Computed values

At the r2SCAN+rVV10 level, MgPdBi (space group F-43m) shows a bulk elastic modulus of 81 GPa.
At the r2SCAN meta-GGA level, Nd2Pt8Si (space group Amm2) shows a bulk elastic modulus of 182 GPa.
According to r2SCAN meta-GGA, Tc2Al (space group I4/mmm) has a bulk elastic modulus of 244 GPa.
According to r2SCAN+U, Na5Mg3Sb2O10 (space group P1) has a bulk elastic modulus of 88 GPa.
According to r2SCAN meta-GGA, TbAuBi2 (space group P4/nmm) has a bulk elastic modulus of 69 GPa.
At the r2SCAN meta-GGA level, Li5CuAl2 (space group R3m) shows a bulk elastic modulus of 38 GPa.
According to r2SCAN+rVV10, Rb2Te3 (space group Pnma) has a bulk elastic modulus of 16 GPa.
According to r2SCAN meta-GGA, MgCuAs (space group P4/nmm) has a bulk elastic modulus of 87 GPa.
According to r2SCAN meta-GGA, ZrNi4P2 (space group P4_2/mnm) has a bulk elastic modulus of 212 GPa.
At the r2SCAN meta-GGA level, MgRh6As4 (space group P-6m2) shows a bulk elastic modulus of 191 GPa.
According to r2SCAN+rVV10, CdBeTe2 (space group P-4m2) has a bulk elastic modulus of 51 GPa.
According to r2SCAN meta-GGA, ordered Mg0.25Hg0.75Se (space group P-43m) has a bulk elastic modulus of 50 GPa.
According to r2SCAN meta-GGA, Pt3Ag4 (space group R-3m) has a bulk elastic modulus of 169 GPa.
According to r2SCAN meta-GGA, Ti3GeO8 (space group C222) has a bulk elastic modulus of 200 GPa.
According to r2SCAN+rVV10, InSnTe2 (space group R-3m) has a bulk elastic modulus of 48 GPa.
According to r2SCAN meta-GGA, Pb2Ti3O8 (space group Cm) has a bulk elastic modulus of 123 GPa.
According to r2SCAN meta-GGA, Dy2Fe14Al3 (space group R3m) has a bulk elastic modulus of 120 GPa.
At the r2SCAN+U level, LiNiTiO4 (space group Imma) shows a bulk elastic modulus of 129 GPa.
At the r2SCAN+rVV10 level, spinel Co3Se4 (space group Fd-3m) shows a bulk elastic modulus of 93 GPa.
At the r2SCAN+rVV10 level, defect chalcopyrite cadmium indium telluride shows a bulk elastic modulus of 29 GPa.
At the r2SCAN+rVV10 level, SrPtAs (space group P6_3/mmc) shows a bulk elastic modulus of 85 GPa.
At the r2SCAN meta-GGA level, CaAu2Si2 (space group I4/mmm) shows a bulk elastic modulus of 105 GPa.
According to r2SCAN+U, tricalcium tungstate (Ca3WO6) (space group R-3) has a bulk elastic modulus of 118 GPa.
At the r2SCAN+U level, Ba2Mn2O5 (space group Ama2) shows a bulk elastic modulus of 97 GPa.